Sc6Zn6Sn2Si (space group C2/m)
functional: PBEsol
volume: 17.9 Å^3/atom

CaBi2S4, neutral Bi vacancy in a sheet, 28-atom cell
functional: r²SCAN
remark: doubtful
electron affinity (EA): 5.41 eV

Ni6SbTe2 (100) surface (space group I4mm), 7.5 Å film
functional: HSE12
workfunction: 4.70 eV

V3W3Mo (001) surface (space group P-1), 12.1 Å film
functional: HSE06
theoretical Eg: 0.00 eV

Ca5AuZn4 (110) surface (space group P4/mmm), 10.2 Å film
functional: HSE06
remark: doubtful: it includes the strain energy of another functional's geometry
specific surface energy: 0.66 J/m2

HfGaAl (space group P4/nmm), (100) surface, 3.8 Å film
functional: r²SCAN
remark: doubtful
density of electronic states g(E) within roughly 0.2 eV on either side of the Fermi level: 0.853 states/eV per atom

InAl2PSb2 (11-20) surface (space group P3m1), 4.3 Å film
functional: PBEsol
theoretical Eg: 1.56 eV

CmO2 (space group Fm-3m), Cm-site In (In_Cm), 1 in 8
functional: LDA+U
remark: doubtful
density of electronic states g(E) within roughly 0.4 eV on either side of the Fermi level: 0.555 states/eV per atom
spin polarisation near the Fermi level: 98.94 %